DFT results

* C2 N2 Se3 (Pnma), at a pressure of 1 GPa: r²SCAN+D4 calculated band gap 2.08 eV
* TaMo3S7Te (P3m1), +2.25% shear strain between [11-20] and [1-100]: rev-vdW-DF2 calculated band gap 0.00 eV
* Sc6C (P-31m): r2SCAN meta-GGA formation energy -0.20 eV per atom
* Ba1 Co1 P2 V1 (I4̄m2), at a pressure of 3 GPa: DFT (PBEsol) volume 17.7 Å³ per atom
* B2 C2 La3 N2 (C2/m): r2SCAN meta-GGA volume 15.9 Å³ per atom
* Fe2 Mn1 Si1 (P4/mmm): r2SCAN meta-GGA density 6.860 g/cm³, mean distance to the nearest neighbour 2.429 Å
* Gd2 S2 Te1 (P3̄m1): PET-OMat-S (machine-learned potential) shear modulus (Hill average) 21.21 GPa, Young's modulus (Hill average) 56.47 GPa, elastic constant C11 81.31 GPa, elastic constant C12 46.83 GPa, elastic constant C13 41.92 GPa, elastic constant C33 77.74 GPa
* TaSiGe (P3112), -1.6% uniaxial strain along [0001]: HSE03 volume 15.0 Å³ per atom
* Ba2 O7 Sn2 Sr1 (I4/mmm): r2SCAN meta-GGA lattice constant a 4.119 Å, lattice constant c 21.43 Å, density 6.500 g/cm³, mean distance to the nearest neighbour 2.221 Å, shortest distance from O to its first shell of neighbours 2.033 Å, longest distance from O to its first shell of neighbours 2.072 Å
* Hf3 N5 Ta2 (C2/m): DFT (PBEsol) formation energy -1.64 eV per atom
* Co1 Ni2 Pt1 Si4 (Pm): vdW-DF-cx density of states within about 0.2 eV of the Fermi level 0.282 states/eV per atom
* C2Cl3N (P21/c), at 1.5 GPa: rVV10 volume 18.2 Å³ per atom
* Ti3SiGe (Cmcm): DFT (PBEsol) (remark: without LO-TO splitting) highest zone-center phonon 419 cm⁻¹
* N2 O1 Ti3 (C2/m): r2SCAN meta-GGA density of states within about 0.4 eV of the Fermi level 0.431 states/eV per atom, shear modulus (Hill average) 155.1 GPa, Young's modulus (Hill average) 389.4 GPa, Poisson's ratio (Hill average) 0.255, longitudinal speed of sound in a polycrystal 9.345 km/s, transverse speed of sound in a polycrystal 5.360 km/s
* S3 Se1 Sn1 W1 (R3m): r²SCAN+D3(BJ) (remark: doubtful: the gap is so narrow that the bands may be crossed or inverted) calculated smallest direct gap 1.257 eV
* Al4 Co1 Ir1 Ni2 (I4mm): r2SCAN meta-GGA bulk modulus 196 GPa
* Ag1 Er1 Te2 (P4̄2₁m), at a pressure of 4 GPa: r2SCAN meta-GGA magnetic moment 0.75 μB per atom
* Bi4 Cd3 Cu4 Sn1 (P4̄3m): HSE06 hybrid DFT density of states within about 0.4 eV of the Fermi level 0.278 states/eV per atom
* Au2 Ba1 Pb2 (P2₁/m): r2SCAN meta-GGA volume 28.5 Å³ per atom
* C14H18Br2At2N2 (P-1), +1.5% uniaxial strain along [100]: DFT (PBEsol) volume 13.4 Å³ per atom
* Sb2 Te1 Y3 (P3̄m1): DFT-LDA formation energy -1.37 eV per atom
* MgSe (R3m): DFT (PBEsol) hole mass (harmonic mean over directions) 0.528 m_e
* Nb3 Si2 (P4/mbm), ε_biax = +1.6% in the (100) plane: r2SCAN meta-GGA volume 16.2 Å³ per atom
* La2 Nb1 O8 Ta1 (C2), ε_biax = +1.6% in the (100) plane: r2SCAN meta-GGA (remark: doubtful) hole mass (harmonic mean over directions) 1.791 m_e
* Co3 Ni2 Pd1 Pt2 (Pmmm): EAM (force field) (remark: without LO-TO splitting) highest zone-center phonon 271 cm⁻¹
* CdZn2Te3 (P3m1): DFT (PBEsol) elastic constant C33 85.76 GPa, elastic constant C44 16.56 GPa, Poisson's ratio (Hill average) 0.316, longitudinal speed of sound in a polycrystal 3.534 km/s, transverse speed of sound in a polycrystal 1.832 km/s, elastic Debye temperature 196.5 K
* As4 In7 Sb3 (R3): DFT (PBEsol) formation energy -0.13 eV per atom
* Ni3AuCu2Sn2 (Amm2), +2% uniaxial strain along [001]: SevenNet-l3i5 (machine-learned potential) volume 14.6 Å³ per atom
* K4 Ni1 Pd1 S4 (C2/m), ε_biax = -2.4% in the (001) plane: r2SCAN meta-GGA energy relative to the unstrained cell 5.768 meV/atom, mean in-plane stress, positive in tension -1.623 GPa
* Cd4 Hg2 S1 Se1 Te4 (C222), ε_biax = +0.5% in the (001) plane: r2SCAN meta-GGA energy relative to the unstrained cell 0.162 meV/atom, mean in-plane stress, positive in tension 0.202 GPa
* orthorhombic Ni₂Si, uniaxially strained by +2% along [010], zero transverse strain: r2SCAN meta-GGA calculated band gap 0.00 eV; vs experimental value: unstrained Ni2Si (Pnma): band gap = 0 eV (metallic, no gap)
* Ag1 Na2 S6 Tl3 (C2/m), ε_biax = +1.5% in the (001) plane: HSE06 hybrid DFT longest distance from Na to its first shell of neighbours 2.969 Å, strain normal to the (001) plane -1.067 %